First-principles data

rhombohedral BiFeB2O6 (No. 148) was studied in PBEsol+SOC (remark: not the ground state), where its directional harmonic mean hole mass ⟨1/m_h*⟩⁻¹ equals 1.173 m₀, its largest atomic spin magnetic moment equals 4.032 μB and its maximum on-site orbital magnetic moment (absolute value) equals 0.021 μB.
orthorhombic K3AgCl4 (No. 65) was studied in r2SCAN (remark: doubtful), where its directional harmonic mean hole mass ⟨1/m_h*⟩⁻¹ equals 4.667 m₀.
Within HSE06, monoclinic Sr4Mg4SiGe3 (No. 6) is found to have a directional harmonic mean hole mass ⟨1/m_h*⟩⁻¹ of 0.235 m₀ and an energy of mixing ΔE_mix (reference states: SrMgSi and SrMgGe, both in space group Pnma) of 0.153 meV per atom.
Within r2SCAN, rhombohedral ZnB2GeO6 (No. 148) (remark: doubtful) is found to have a directional harmonic mean hole mass ⟨1/m_h*⟩⁻¹ of 1.936 m₀.
orthorhombic Al3NPAs (No. 44) was studied in revTPSS (remark: doubtful), where its directional harmonic mean hole mass ⟨1/m_h*⟩⁻¹ equals 0.344 m₀.
Within PBEsol, orthorhombic Ga2Y2BN5 (No. 44) (remark: doubtful) is found to have a directional harmonic mean hole mass ⟨1/m_h*⟩⁻¹ of 1.037 m₀.
monoclinic Sc4Se4TeS (No. 12) was studied in mBEEF, where its directional harmonic mean hole mass ⟨1/m_h*⟩⁻¹ equals 0.416 m₀ and its energy of mixing ΔE_mix (reference states: Sc2Se2Te and Sc2Se2S, both in space group Immm) equals 27.64 meV per atom.
Na2ZnSnSe4 (I-42m) was studied in AM05+U, where its directional harmonic mean hole mass ⟨1/m_h*⟩⁻¹ equals 1.480 m₀.
orthorhombic TiSiC2 (No. 31) was studied in mBEEF (remark: doubtful), where its directional harmonic mean hole mass ⟨1/m_h*⟩⁻¹ equals 1.367 m₀.
Ta2W2O11 (R-3m) was studied in r²SCAN+D3(BJ) (remark: doubtful), where its directional harmonic mean hole mass ⟨1/m_h*⟩⁻¹ equals 2.254 m₀.
Within r2SCAN, KTlPb2Br6 (R3) is found to have a directional harmonic mean hole mass ⟨1/m_h*⟩⁻¹ of 0.430 m₀.
Within LDA, orthorhombic ordered Mg0.5Zn0.5Se (No. 26) is found to have a directional harmonic mean hole mass ⟨1/m_h*⟩⁻¹ of 0.371 m₀.
Within r2SCAN, tetragonal Cu2CdSiSe4 (No. 121) is found to have a directional harmonic mean hole mass ⟨1/m_h*⟩⁻¹ of 0.332 m₀.
Within r2SCAN, tetragonal ZnGa2SnN4 (No. 82) is found to have a directional harmonic mean hole mass ⟨1/m_h*⟩⁻¹ of 0.366 m₀.
cubic Rb3AsSe4 (No. 217) was studied in r2SCAN, where its directional harmonic mean hole mass ⟨1/m_h*⟩⁻¹ equals 1.540 m₀.
trigonal Ca2PI (No. 164) was studied in TASK, where its directional harmonic mean hole mass ⟨1/m_h*⟩⁻¹ equals 0.929 m₀.
Within r²SCAN-L, monoclinic Li2CdSnSeSTe2 (No. 8) (remark: doubtful) is found to have a directional harmonic mean hole mass ⟨1/m_h*⟩⁻¹ of 0.794 m₀.
Within r2SCAN, Ba5SrO2Se4 (C2/m) is found to have a directional harmonic mean hole mass ⟨1/m_h*⟩⁻¹ of 0.691 m₀.
cubic NaCaP (No. 216) was studied in LDA (VWN) (remark: doubtful), where its directional harmonic mean hole mass ⟨1/m_h*⟩⁻¹ equals 3.352 m₀.
Within PBEsol, rhombohedral LiAlS2 (No. 166) (remark: doubtful) is found to have a directional harmonic mean hole mass ⟨1/m_h*⟩⁻¹ of 0.762 m₀.
Within BLYP, orthorhombic ordered Sc0.5In0.5N (No. 59) is found to have a directional harmonic mean hole mass ⟨1/m_h*⟩⁻¹ of 0.599 m₀.
Within LDA, rhombohedral MgCdZn2S4 (No. 160) is found to have a directional harmonic mean hole mass ⟨1/m_h*⟩⁻¹ of 0.499 m₀, a modulus of rigidity (Hill average) of 22.33 GPa, a Young's modulus (Voigt–Reuss–Hill average) of 61.20 GPa, a C11 of 110.7 GPa and a C12 of 64.28 GPa.
orthorhombic ordered AlP0.6As0.4 (No. 44) was studied in PBEsol, where its directional harmonic mean hole mass ⟨1/m_h*⟩⁻¹ equals 0.329 m₀, its modulus of rigidity (Hill average) equals 43.25 GPa, its Young's modulus (Voigt–Reuss–Hill average) equals 110.1 GPa, its ν (Hill average) equals 0.273 and its Vickers hardness (empirical model) equals 6.530 GPa.
monoclinic Sn4PbSeTe4 (No. 8) was studied in HSE06, where its directional harmonic mean hole mass ⟨1/m_h*⟩⁻¹ equals 0.080 m₀ and its energy of mixing ΔE_mix (reference states: Pb5SeTe4 and Sn5SeTe4, both in space group C2/m) equals -2.683 meV per atom.
Within r²SCAN+D3(BJ)-ATM, orthorhombic Al3VO4Cl4 (No. 42) (remark: doubtful) is found to have a directional harmonic mean hole mass ⟨1/m_h*⟩⁻¹ of 4.311 m₀.
Within PBEsol, rhombohedral B4PAs2Sb (No. 160) is found to have a directional harmonic mean hole mass ⟨1/m_h*⟩⁻¹ of 0.283 m₀, a modulus of rigidity (Hill average) of 118.5 GPa, a Young's modulus (Voigt–Reuss–Hill average) of 274.9 GPa, a C11 of 301.3 GPa and a C12 of 55.06 GPa.
SnB2TiO6 (R-3) was studied in r²SCAN+rVV10, where its directional harmonic mean hole mass ⟨1/m_h*⟩⁻¹ equals 1.077 m₀.
monoclinic Hf3TeS2H3Br3 (No. 8) was studied in rVV10, where its directional harmonic mean hole mass ⟨1/m_h*⟩⁻¹ equals 0.804 m₀, its modulus of rigidity (Hill average) equals 21.98 GPa, its Young's modulus (Voigt–Reuss–Hill average) equals 55.68 GPa, its ω_max(Γ) of the simulation cell equals 1208 cm⁻¹, its energy of mixing ΔE_mix (reference states: HfSHBr and HfTeHBr, both in space group R3m) equals 2.577 meV per atom and its ν (Hill average) equals 0.267.
Within HISS, orthorhombic Ca2VO3 (No. 71) (remark: doubtful) is found to have a directional harmonic mean hole mass ⟨1/m_h*⟩⁻¹ of 5.908 m₀.
Within PBEsol, monoclinic CuAgGe2N2O2 (No. 6) is found to have a directional harmonic mean hole mass ⟨1/m_h*⟩⁻¹ of 1.032 m₀, a modulus of rigidity (Hill average) of 42.89 GPa, a Young's modulus (Voigt–Reuss–Hill average) of 107.4 GPa, an ω_max(Γ) of the simulation cell of 865.2 cm⁻¹, an energy of mixing ΔE_mix (reference states: CuGeNO and AgGeNO, both in space group Pmc21) of -8.144 meV per atom and a ν (Hill average) of 0.253.
tetragonal Y2Pd2O5 (No. 84) was studied in PBEsol, where its directional harmonic mean hole mass ⟨1/m_h*⟩⁻¹ equals 2.921 m₀, its modulus of rigidity (Hill average) equals 51.15 GPa, its Young's modulus (Voigt–Reuss–Hill average) equals 138.6 GPa, its C11 equals 230.2 GPa, its C12 equals 110.8 GPa and its C13 equals 108.5 GPa.
Within rMS-RPBEl, LiLa2CuO2Se2 (P-4m2) is found to have a directional harmonic mean hole mass ⟨1/m_h*⟩⁻¹ of 0.693 m₀.